| Crystal | Symmetry | Theory | Calculated band gap of the free-standing monolayer [eV] |
|---|---|---|---|
| Bi2Sb2TeSe5 | P2_1/m | r²SCAN+rVV10 | 1.07 |